Computed values

[DFT (r2SCAN)] MgScGaO4 [Imma]: O 2p electron count per atom (filled states) = 5.1, oxygen 2p band centre (filled states only, valence band top at zero) = -1.92 eV